Calculated properties

At the r²SCAN level, the 121Sb Mössbauer spectrum of Ti12Zn3Sb (space group Pmmm) shows an isomer shift against InSb (Sb) of 2.77 mm/s, a quadrupole coupling (Sb) of -0.97 mm/s, a field gradient Vzz (Sb) of 2.20 ×10²¹ V/m² and a field gradient's asymmetry (Sb) of 0.05.
According to HSE06, Ba2AsN2 (space group C2/m) has a sizes of the largest moments within atomic spheres (N) of 0.14 μB.
According to r2SCAN+rVV10, BaCuNpSe3 (space group P2_1/m) has a quadrupole coupling size (Cu) of 7.34 MHz and a highest NQR line (Cu) of 3.79 MHz.
At the r²SCAN level, Ag6Ba2Zn3 (space group P-62m) shows a field gradient Vzz (Ba) of 2.55 ×10²¹ V/m², a field gradient's asymmetry (Ba) of 0.00, a quadrupole coupling size (Ba) of 14.5 MHz, a highest NQR line (Ba) of 7.27 MHz, a field gradient Vzz (Zn) of 3.68 ×10²¹ V/m² and a field gradient's asymmetry (Zn) of 0.77.
According to r²SCAN, Ba3FO2 (space group Immm) has a permittivity at 633 nm (ε1) of -0.74 and a permittivity at 633 nm (ε2) of 0.31.
According to r²SCAN, RbAuH3 (space group I4/mmm) has an electron mass (in the ab plane) of 0.34 m_e and an electron mass (along c) of 9.8 m_e.
According to r²SCAN, IrK3LiO4 (space group C2/c) has a Neel temperature of 14 K, a mean field temperature of 22 K, a Curie Weiss temperature of -15 K, a magnon bandwidth of 4.0 meV, a fastest magnon speed of 2.5 km/s and a slowest magnon speed of 0.96 km/s.
According to r²SCAN, cubic Laves phase Co2Nb has a unscreened plasma energy of free electrons of 3.39 eV, a lowest plasmon of 17.23 eV, a plasmonic quality −ε1/ε2 at 633 nm of 0.05, a sunlight absorbed by an opaque piece of 35 %, a daylight through a 10 nm film of 18 % and a mean interband ε2 from 800 to 2500 nm of 71.
According to r²SCAN, Al4Mg3 (space group R-3m) has an absorption of a small sphere in water (400 to 700 nm) of 4.6 μm²/μm³ and an absorption of a small sphere in water (700 to 1350 nm) of 1.9 μm²/μm³.
At the r²SCAN level, IrB (space group P63/mmc) shows a field gradient Vzz (B) of 0.98 ×10²¹ V/m², a field gradient's asymmetry (B) of 0.00, a quadrupole coupling size (B) of 0.962 MHz and a highest NQR line (B) of 0.481 MHz.
At the r²SCAN level, In4IrPd3 (space group P4/mmm) shows a states at Fermi level with spin-orbit coupling of 0.29 per eV per atom.
At the r2SCAN+U level, CrLi2O3 (space group C2/c) shows an electron mass (along c) of 3.0 m_e and an electron mass (along b) of 38 m_e.